Simulation summary

formula & space group & case & method & remark & result & expt. \\
\hline
Mg2NiCu3 & R-3m & (01-12) surface, ending in half a plane of Cu over Mg & DFT (r2SCAN) & - & WF 4.01 eV & - \\
vanadia & #1 & - & r2SCAN+rVV10 & - & exfoliation energy 18.6 meV Å⁻²; exfoliation energy 61 meV atom⁻¹; vacuum level shift ΔE$_{vac}$ across the layer 0.37 eV; monolayer thickness between outermost atomic centers 2.42 Å & - \\
Ba$_2$Zn$_3$As$_2$O$_2$ & #139 & (105) face, a half layer of O termination above Zn, from the bulk band edges & DFT (r2SCAN) & - & valence band maximum below the vacuum level 3.58 eV & - \\
yttrium indium oxide (Y$_3$InO$_6$) & #148 & Mg substituting for In ($\mathrm{Mg_{In}}$), Wyckoff position 3a at (0, 0, 0), chemical potentials most favourable to the defect & r2SCAN with HSE06 band edges & - & E$_f$(q = +1, E$_F$ = E$_{VBM}$) 1.43 eV; E$_f$(q = 0, E$_F$ = E$_{VBM}$) 1.59 eV; E$_f$(q = -1, E$_F$ = E$_{VBM}$) 2.66 eV & - \\
thulium actinium tungsten oxide (TmAcWO$_6$) & #149 & H interstitial ($\mathrm{H_{i}}$) & r2SCAN with HSE06 band edges & - & 300 K emission peak width (FWHM) for capture of a VBM hole by the 0 charge state 0.70 eV & - \\
hafnium pyroarsenate & #14 & H interstitial ($\mathrm{H_{i}}$) & r2SCAN with HSE06 band edges & - & charge-state transition level (-1/+1) referenced to the VBM 3.94 eV; charge-state transition level (-1/+1) under the CBM 2.31 eV & - \\
Cu$_2$HgSiTe$_2$S$_2$ & #5 & Te vacancy ($\mathrm{V_{Te}}$) & r2SCAN with HSE06 band edges & - & no. of unpaired electrons for defect charge 0 0.00; no. of unpaired electrons for defect charge -1 1 & - \\
BiGaTeO6 & P312 & (0001) surface, ending in half a plane of Bi over 3 O, from the bulk band edges & DFT (r2SCAN) & - & valence band maximum below the vacuum level 5.33 eV & - \\
4H-silicon carbide & - & O–B complex ($\mathrm{O_{i}}$–$\mathrm{B_{C}}$) & hybrid DFT (HSE06) & - & total magnetic moment in charge state +2 1 μB; total magnetic moment in charge state +1 0 μB; total magnetic moment in charge state -1 0 μB & - \\
intermetallic BaMg$_5$Bi$_4$ & #164 & H interstitial ($\mathrm{H_{i}}$) & hybrid DFT (HSE06) & - & charge-state transition level (-1/+1) referenced to the VBM 0.39 eV; charge-state transition level (-1/+1) under the CBM 0.20 eV & - \\
sodium thioarsenite & #198 & Gd substituting for Na ($\mathrm{Gd_{Na}}$), Wyck. 4a, frac. coords. 0.82 0.82 0.82 & r2SCAN with HSE06 band edges & further charges may be stable & number of unpaired non-4f electrons (q = +2) 0.00; number of unpaired non-4f electrons (q = +1) 1; number of unpaired non-4f electrons (q = 0) 0.00 & - \\
MgZnTe2 & I-42d & interstitial Mg, in the growth that favours it most & r2SCAN+rVV10 with HSE06 band edges & - & formation energy with the Fermi level at midgap 1.98 eV & - \\
lanthanum gold oxide (LaAuO$_3$) & #57 & (010) face, LaO$_2$ termination above Au & DFT (r2SCAN) & - & calculated forbidden gap width at the crystal surface 2.07 eV & - \\
ordered MgTe$_{0.5}$Se$_{0.5}$ & #122 & Mg vacancy ($\mathrm{V_{Mg}}$), in the growth limit that most favours this defect & r2SCAN+rVV10 with HSE06 band edges & - & formation energy with the Fermi level at midgap 1.80 eV & - \\
ruthenium phosphide (RuP$_3$) & #2 & (100) face, P termination above 2 P & DFT (r2SCAN) & - & surface energy per unit area 1.30 J/m^2 & - \\
copper tin sulfide (Cu$_5$Sn$_2$S$_7$) & #5 & (001) face, Cu termination above S & DFT (r2SCAN) & - & WF 4.95 eV & - \\
sodium calcium gallium phosphide (Na$_3$Ca$_3$GaP$_4$) & #186 & (11-20) face, Na (out of NaCaP) termination above CaP (out of NaCaP) and NaCaGaP$_2$ & DFT (r2SCAN) & - & surface energy per unit area 0.62 J/m^2 & - \\
monoclinic hafnium dioxide & #14 & Li–N complex ($\mathrm{Li_{i}}$–$\mathrm{N_{O}}$) & PBE0 & some electrons of N_O–Li_i(-2) may be the host's own; some electrons of Li_i(-1) may be the host's own & pair binding energy (isolated defects minus complex) for $\mathrm{N_{O}}^{-1}$ + $\mathrm{Li_{i}}^{-1}$ -> ($\mathrm{N_{O}}$–$\mathrm{Li_{i}}$)$^{-2}$ -0.04 eV & - \\
Al$_2$(CN$_2$)$_3$ & #167 & Ga substituting for Al ($\mathrm{Ga_{Al}}$), μ$_i$ fixed by the host's decomposition phases & r2SCAN with HSE06 band edges & - & E$_f$(q = 0, E$_F$ = E$_{VBM}$) 0.62 eV; E$_f$(q = -1, E$_F$ = E$_{VBM}$) 4.80 eV; E$_f$(q = -2, E$_F$ = E$_{VBM}$) 9.51 eV & - \\
Ge3F8 & P21/c & (10-2) surface, ending in GeF over F & r2SCAN+rVV10 & - & surface energy per unit area 0.19 J/m^2 & - \\
bismuth indium sulfide (Bi$_3$In$_5$S$_{12}$) & #12 & neutral S vacancy ($\mathrm{V_{S}}$), 4i, frac. coords. 0.19 0 0.35, μ_S at the S-rich limit & DFT (r2SCAN) & - & E$_f$ 1.63 eV & - \\
manganese cobalt phosphide (MnCoP) & #62 & (100) face, Mn termination above Co & DFT (r2SCAN) & - & WF 3.62 eV & - \\
Sr6ScAl(BO3)6 & R-3 & Be on B's site, in the growth that favours it most & r2SCAN with HSE06 band edges & - & formation energy with the Fermi level at midgap 0.05 eV & - \\
ordered Hf$_{0.5}$Zr$_{0.5}$O$_2$ & #7 & La substituting for Hf ($\mathrm{La_{Hf}}$), chemically ordered alloy & hybrid DFT (HSE06) & the host may rearrange around La_Hf(+2); shallow levels aren't counted & max. stable charge state 2 e & - \\
barium indium oxide (Ba$_3$In$_2$O$_6$) & #139 & O vacancy ($\mathrm{V_{O}}$), Wyckoff site 8g, x = 0, y = 0.5, z = 0.08, growth conditions minimizing the defect's E$_{form}$ & r2SCAN with HSE06 band edges & - & formation energy with the Fermi level at midgap -0.99 eV & - \\
alpha-germanium(IV) nitride & - & Al substituting for Ge ($\mathrm{Al_{Ge}}$), 6c site (0.09, 0.83, 0.3) & DD-RSH-CAM & - & charge-state transition level (0/+1) referenced to the VBM 0.08 eV; charge-state transition level (0/+1) under the CBM 4.45 eV; charge-state transition level (-1/0) referenced to the VBM 1.35 eV; charge-state transition level (-1/0) under the CBM 3.17 eV & - \\
Ag$_4$HgGe$_2$S$_7$ & #9 & Ag vacancy ($\mathrm{V_{Ag}}$), Wyck. 4a, frac. coords. 0.21 0.31 0.07 & r2SCAN with HSE06 band edges & - & charge-state transition level (-1/+1) referenced to the VBM 0.40 eV; charge-state transition level (-1/+1) under the CBM 1.22 eV & - \\
titanium nickel oxide (Ti$_4$Ni$_2$O) & #227 & dilute Al solute & DFT (r2SCAN) & it replaces Ti; with a chemical potential of -0.5 eV for the replaced atom & solution energy relative to the elemental solute -0.91 eV & - \\
calcium magnesium oxide (Ca$_2$MgO$_3$) & #164 & Li substituting for Mg ($\mathrm{Li_{Mg}}$), in the growth limit that most favours this defect & r2SCAN with HSE06 band edges & further charges may be stable & E$_f$(q = +1, E$_F$ = E$_{VBM}$) 1.69 eV; E$_f$(q = 0, E$_F$ = E$_{VBM}$) 1.15 eV; E$_f$(q = -1, E$_F$ = E$_{VBM}$) 2.21 eV & - \\
iron cobalt germanide (FeCoGe4) & Cmmm, orthorhombic & (111)-oriented surface, terminated by 2 Ge over FeCo & DFT (r2SCAN) & - & WF 4.30 eV & - \\
intermetallic ScFe$_4$Al & #216 & (110) face, 2 Fe termination above ScFe$_2$Al and, on the other side, ScFe$_2$Al termination above 2 Fe & DFT (r2SCAN) & - & mean surface excess energy per unit area 1.96 J/m^2; average of the principal surface stresses (mean of both faces, tension positive) 1.3 N/m & - \\
fcc Fe & Fm-3m & (100) surface, ending in Fe over Fe & DFT (r2SCAN) & - & WF 4.55 eV & Fe (γ, Fm-3m): work function = 4.31 eV (thermionic) \\